First-principles data

formula, space group, case, functional, remark, result
Cr4Ga, I4/m, -, RPA@PBEsol, doubtful: it includes the strain energy of another functional's geometry, formation energy 0.1 eV atom⁻¹
K2NiF4-type Ca2GeO4, -, "+1.5% biaxial strain in the (001) plane, other dimensions held", rigid-ion Morse (force field), -, "strain energy per atom 5.575 meV per atom; average in-plane normal stress (+ tensile, − compressive) 4.848 GPa"